formula, space group, theory, formation energy [eV/atom]
rhombohedral In₃SnO₆, R3̄, r2SCAN, -1.77
rhombohedral FeMoO₃, R32, r2SCAN+U, -1.81